Calculated properties

amorphous In-Ga-Zn-O (In:Ga:Zn = 1:1:4), Zn atom (bonded to 4 O at 1.96 to 2.07 Å), defect-free, melt-quenched sample 1
functional: DFT (r2SCAN)
remark: such values missed their lab check; a learned potential made the glass
⁶⁷Zn C_Q: 30.3 MHz
η (EFG): 0.52

a-InGaZnO₄ (low density, 5.53 g/cc), Zn atom (bonded to 5 O at 1.93 to 2.45 Å), defect-free, melt-quenched sample 5
functional: HSE06 on r2SCAN geometries
remark: such values missed their lab check; a learned potential made the glass
⁶⁷Zn C_Q: -33.4 MHz

amorphous In-Ga-Zn-O (In:Ga:Zn = 2:2:1), Zn atom (bonded to 5 O at 1.94 to 2.18 Å), defect-free, melt-quenched sample 2
functional: LAK on r2SCAN geometries
remark: such values missed their lab check; a learned potential made the glass
⁶⁷Zn C_Q: 13.4 MHz

amorphous In-Ga-Zn-O (In:Ga:Zn = 1:3:6), Zn atom (bonded to 4 O; 2.71 Å from the defect) at interstitial H (charge -1; as a hydroxyl; nearest metals Zn at 2.4 Å, Zn at 2.4 Å, In at 2.6 Å, Zn at 2.7 Å and Zn at 2.7 Å)
functional: LAK on r2SCAN geometries
remark: such values missed their lab check; a learned potential made the glass; metals trap two of the electrons, and in HSE06 such forms are almost never as stable as charge +1
⁶⁷Zn C_Q: -11.9 MHz